Formula & System & Theory & Remark & C_Q(¹⁷O) [MHz] \\
\hline
a-InGaZnO (In:Ga:Zn = 2:3:1) & O atom (bonded to 2 In, 1 Ga and 1 Zn at 1.90 to 2.40 Å), defect-free, quenched sample 8 & LAK on r²SCAN geometries & such values missed their lab check; a learned potential made the glass & 3.63 \\